crystal	case	method	remark	Cu 2p3/2 core-level binding energy relative to EF (calibrated against one experimental peak) [eV]	Cu 2p3/2 chemical shift referenced to the substrate's own Cu 2p3/2 line [eV]	initial-state part of BE(Cu 2p3/2) − BE(substrate Cu 2p3/2) [eV]	final-state contribution to the Cu 2p3/2 core-level shift relative to the substrate peak [eV]
uncovered (111) face of copper	surface Cu atom (bonded to 9 Cu, and to C of the adsorbate; 0.1 Å above the adsorbate-free surface's top heavy atom; one of 3 alike) beside the adsorbed product of the step Mo(CO)6 → Mo(CO)5* + CO*, surface coverage 1.14 nm⁻²	r2SCAN ΔSCF on r2SCAN+rVV10 geometries	its lab check passed, but had no case like this; the product may have lower forms	933.01	0.20	0.25	-0.05